DFT results

## ZrMoTe₄ [P6̄m2, hexagonal], +4.5% biaxial strain parallel to (0001)
LDA results
elastic strain energy: 37.65 meV/atom
average in-plane stress (tensile positive): 4.944 GPa